Simulation summary

Task: estimate the DFT-PBEsol result for Nb6RuAlC4 (P-6m2).
Answer: bulk modulus B$_0$ 235 GPa

Q: What does DFT-HSE06 give for InPbSb (P6$_3$mc)?
A: The bulk modulus B$_0$ is 22 GPa.

Task: estimate the DFT-PBEsol result for Ca$_5$MgSe$_6$ (Cm).
Answer: bulk modulus B$_0$ 36 GPa

Q: What does DFT-PBEsol give for CrGe$_4$ (Im-3m)?
A: The bulk modulus B$_0$ is 93 GPa.

Q: What does DFT-PBEsol give for InAsO$_4$ (indium arsenate) (I4$_1$/a)?
A: The bulk modulus B$_0$ is 158 GPa.

Q: What does EAM (force field) give for CoAg$_7$ (Fmmm)?
A: The bulk modulus B$_0$ is 113 GPa.

Q: What does MACE-MPA-0+D3(BJ) (machine-learned potential) give for BaSb$_2$O$_6$ (barium antimonate) (C2/m)?
A: The bulk modulus B$_0$ is 77 GPa.

Q: What does DFT-PBEsol give for InGa$_2$Al$_2$P$_5$ (Imm2)?
A: The bulk modulus B$_0$ is 81 GPa.

Q: What does MACE-MPA-0 (machine-learned potential) give for Ta4Cr3 (I4/mmm)?
A: The bulk modulus B$_0$ is 241 GPa.

Q: What does DFT-PBEsol give for ZrWN (Imma)?
A: The bulk modulus B$_0$ is 254 GPa.

Q: What does SevenNet-0 (machine-learned potential) give for CaAs2 (P21/m) (remark: doubtful: it relaxed to a cell whose proportions differ from the given one's by over 8%)?
A: The bulk modulus B$_0$ is 42 GPa.

Task: estimate the PET-OMat-S (machine-learned potential) result for ZnNb2B6 (P6/mmm).
Answer: bulk modulus B$_0$ 234 GPa

Q: What does DFT-PBEsol give for SrCaAg$_4$S$_4$ (C2/m)?
A: The bulk modulus B$_0$ is 68 GPa.

Q: What does LDA+SOC give for CuIn2AsTe2 (I-4m2)?
A: The bulk modulus B$_0$ is 57 GPa.

Task: estimate the rVV10 result for Sr$_2$Ca$_2$IBr$_7$ (Cm).
Answer: bulk modulus B$_0$ 16 GPa

Task: estimate the DFT-PBEsol result for rocksaline MgMoN$_2$ (pressure: 12 GPa).
Answer: bulk modulus B$_0$ 315 GPa

Q: What does PET-MAD-S 1.6 (machine-learned potential) give for NbTiPd2Cu2Al2 (P-4m2)?
A: The bulk modulus B$_0$ is 157 GPa.

Q: What does PET-OMAD-S (machine-learned potential) give for Hf$_2$In (P6$_3$/mmc)?
A: The bulk modulus B$_0$ is 108 GPa.

Task: estimate the DFT-PBEsol result for KYIn$_2$I$_5$Cl (P1).
Answer: bulk modulus B$_0$ 12 GPa

Task: estimate the MACE-MPA-0 (machine-learned potential) result for Be$_2$HgZn$_3$O$_6$ (P3m1).
Answer: bulk modulus B$_0$ 127 GPa

Task: estimate the PET-OMat-S (machine-learned potential) result for HfTi$_3$Sn$_8$ (P422).
Answer: bulk modulus B$_0$ 59 GPa

Task: estimate the DFT-PBEsol result for MgN$_6$ (magnesium azide) (Fddd).
Answer: bulk modulus B$_0$ 9 GPa

Task: estimate the DFT-PBEsol result for thortveitite-type indium disilicate.
Answer: bulk modulus B$_0$ 162 GPa

Task: estimate the DFT-PBEsol result for SrAu$_2$In (R-3m).
Answer: bulk modulus B$_0$ 52 GPa

Task: estimate the DFT (LDA) result for SrAg2S2 (P-3m1).
Answer: bulk modulus B$_0$ 73 GPa

Task: estimate the PET-OMAD-S+D3(BJ) (machine-learned potential) result for CuInBr$_4$ (I-4).
Answer: bulk modulus B$_0$ 18 GPa

Q: What does Stillinger-Weber (force field) give for CdZn$_3$S$_3$Se (P3m1)?
A: The bulk modulus B$_0$ is 79 GPa.

Q: What does DFT-PBEsol give for CaZrP$_2$O$_8$ (P-3m1)?
A: The bulk modulus B$_0$ is 86 GPa.

Task: estimate the PET-OMat-S (machine-learned potential) result for Li$_3$TaS$_4$ (P-43m).
Answer: bulk modulus B$_0$ 11 GPa

Task: estimate the PET-OMat-S (machine-learned potential) result for Ba$_4$P$_2$IBr (P2/m).
Answer: bulk modulus B$_0$ 24 GPa

Q: What does MACE-MPA-0 (machine-learned potential) give for NbRu$_2$Cu (P4/mmm) (remark: doubtful: it relaxed to a cell whose proportions differ from the given one's by over 8%)?
A: The bulk modulus B$_0$ is 254 GPa.

Task: estimate the DFT-PBEsol result for In2BAl2Sb5 (Imm2).
Answer: bulk modulus B$_0$ 54 GPa